| Crystal | Case | Theory | Remark | Result |
|---|---|---|---|---|
| a-Si3N4 with 4.3 NH2/nm² and 4.3 NH/nm² | etch step (*N)2(*NH)SiF + HF(g) + HF(g) → (*N)2SiF2 + *NH2 + HF(g) (HF breaking the Si-N back bond (to *NH), with a second HF as the proton's relay), site: Si, initial bonds: F 1.61 Å, N 1.70 Å, N 1.78 Å, N 1.82 Å, bond broken: 1.70 Å, cell area: 1.16 nm² | HSE06-D3(BJ)//r2SCAN+rVV10 | r2SCAN+rVV10 missed its lab check on barriers; a higher saddle may lie on the way; a proton is already shared or passed in the adsorbed state; its edge-sharing tetrahedra may be unusually reactive; one patch of a glass that a learned potential made; one site of one small amorphous model; the path runs on past a lower adduct; the saddle covers only a later part of the step; the surface is metastable, as it has a lower form | E(TS) − E(adsorbed reactants) 2.43 eV; overall reaction barrier, taken as the greatest climb from any state to a later one on the energy profile including desorption 2.96 eV |
| germanium (100) surface in the 2×1 reconstruction with one hydrogen atom at each end of every dimer | etch step (*Ge)2GeCl2 → the surface without it + GeCl2(g) (GeCl2 leaving; once the site has reacted with 1 HCl), 1.28 nm² supercell | HSE06-D3(BJ)//r2SCAN+rVV10 with a ωB97M-V cluster correction | r2SCAN+rVV10 missed its lab check on barriers; the saddle may be that of another motion | activation energy E_a 2.27 eV; transition-state energy relative to the adsorbed products 0.11 eV; overall reaction barrier, taken as the greatest climb from any state to a later one on the energy profile including desorption 2.89 eV |